Calculated properties

| formula | space group | method | result |
|---|---|---|---|
| Fe3Pd | Fm-3m | DFT-r2SCAN | shear modulus 67 GPa; Young's modulus 180 GPa |
| orthorhombic ordered MgTe0.75S0.25 | No. 25 | diffusion Monte Carlo on cohesion (with LDA's fixed nodes) | cohesive energy by diffusion Monte Carlo 3.26 eV per atom |